Calculated properties

Compound & Theory & Arithmetic mean of the Voigt and Reuss shear moduli [GPa] & Aggregate Young's modulus Y (VRH) [GPa] & Elastic stiffness coefficient c$_{11}$ [GPa] & Elastic stiffness coefficient c$_{12}$ [GPa] & Elastic stiffness coefficient c$_{44}$ [GPa] & ν$_H$ \\
\hline
cubic BSb & r²SCAN+D3(BJ) & 92.44 & 215.1 & 200.8 & 59.53 & 110.7 & 0.164 \\